Ca4MgSn3 (I4/mcm, no. 140) by DFT (r2SCAN) => bulk modulus 40 GPa
SrNi2(AsO4)2 (R-3, no. 148) by r2SCAN+U => density 5.11 g/cm^3, decomposition energy (negative if stable) 5 meV per atom
Ca7W4O19 (C2/m, no. 12) by DFT (r2SCAN) => average electron effective mass 1.32 m_e
Zn3GaO4 (I-42m, no. 121) by DFT (r2SCAN) => V/N 12.2 Å³/atom
chalcopyrite silver gallium disulfide (I-42d, no. 122) by hybrid DFT (HSE06) => calculated direct band gap 2.25 eV; vs experiment: band gap 2.62 eV (298 K)
Hf3Te2 (I4/mmm, no. 139), (001) face by r2SCAN+D4 => work function 4.04 eV
CdZnTe2 (I-42d, no. 122) by r2SCAN+rVV10 => modulus of rigidity (G) 19 GPa, Young modulus 49 GPa
W2Si (I4/mcm, no. 140) by DFT (r2SCAN) => net magnetic moment μ 0.00 μB per atom
Sc6Ni2N (P2_1/c, no. 14) by anisotropic Eliashberg theory in r2SCAN => anisotropic Migdal–Eliashberg critical temperature Tc calculated with r²SCAN 8.1 K
Er4O4S3 (Amm2, no. 38) by Boltzmann equation in r2SCAN => coherence fraction κC/(κP + κC) at 300 K from r2SCAN BTE calculations 3.42 %, κL,max/κL,min at 300 K (r2SCAN, BTE) 2.75, 300 K lattice thermal conductivity (LTC) in the lowest-κ direction from r2SCAN Boltzmann transport calculations 3.56 W/(m·K), mode-averaged phonon linewidth normalized by frequency at 300 K with the r2SCAN meta-GGA 1.4 %, Tr(κL)/3 (r2SCAN, T = 300 K) 7.03 W/(m·K)
WC-type vanadium(III) nitride by DFT (r2SCAN) => width of the photon-energy range with indefinite permittivity 0.00 eV, CIELAB chroma C*ab 4, L* 77, CIELAB red–green component 0.00, b* color value (+ yellow, − blue) -4, smallest eigenvalue of the plasma frequency tensor 1.49 eV
Mg2V4O9 (Cc) by r2SCAN+U => modulus of rigidity (G) 95 GPa, Young modulus 246 GPa
Cu2ZnGeTeS3 (Cm, no. 8) by derived from AMSET without the carriers' screening of phonons (r2SCAN's bands fitted to HSE06's, with spin-orbit coupling), and from the phonons' Boltzmann equation (r2SCAN) => ZT at optimal n-type doping (T = 300 K, calculated κL) 0.0319
Ca3PbSe4 (Pmmm, no. 47) by r2SCAN+rVV10 => net magnetic moment μ 0.00 μB per atom
Cd11In (I4_1/amd, no. 141), (110) face by DFT (r2SCAN) => surface energy per unit area 0.51 J m-2
W3B2 (Cmmm, no. 65), (111) face by DFT (r2SCAN) => surface energy per unit area 2.80 J m-2
HgZn3Te4 (I-42m, no. 121) by DFT (r2SCAN) => bulk modulus 47 GPa
Li5Ba3Cd2 (P4/mbm) by DFT (r2SCAN) => bulk modulus 15 GPa
Os2NbGa (Fm-3m, no. 225), (210) face by DFT (r2SCAN) => surface energy per unit area 2.98 J m-2
Ruddlesden–Popper Ba3Zr2O7 by DFT (r2SCAN) (remark: without LO-TO splitting) => ω_max(Γ) 660 cm⁻¹
Pd4Se (P-42_1c, no. 114) by r2SCAN+rVV10 => V/N 15.6 Å³/atom
LiTiVO4 (P4_3, no. 78) by r2SCAN+U => density 3.85 g/cm^3, decomposition energy (negative if stable) -6 meV per atom
Ag3AuTe2 (I4_132, no. 214), (110) face by r2SCAN+rVV10 (remark: may be polar) => surface energy per unit area 0.53 J m-2
Pd2In3 (P-3m1, no. 164) by r2SCAN+rVV10 => net magnetic moment μ 0.00 μB per atom
Li9NS3 (Pm-3m, no. 221) by HSE06+D3 => E_form -1.27 eV per atom
Pr3GeN (Pm-3m) by r2SCAN, from the optical spectrum => intraband plasma energy ħω_p 4.46 eV
ZrPd3In2 (P-3m1, no. 164), (0001) face by DFT (r2SCAN) => work function 4.60 eV
CdTi2O5 (Cmcm) by DFT (r2SCAN) => bulk modulus 173 GPa
Ta6W5Os (Immm, no. 71) by r2SCAN+rVV10 => density 18.42 g/cm^3, decomposition energy (negative if stable) 1 meV per atom, cohesive energy 8.59 eV per atom, density of states at the Fermi level 0.44 per eV per atom
Sr2PtZn3 (Fmmm, no. 69) by DFT (r2SCAN) => E_form -0.49 eV per atom
Au2SbS2 (C2/m, no. 12) by hybrid DFT (HSE06) => calculated band gap 1.47 eV
L10 MnRh (P4/mmm) by DFT (r2SCAN) (remark: the magnetic order is undecided) => net magnetic moment μ 0.00 μB per atom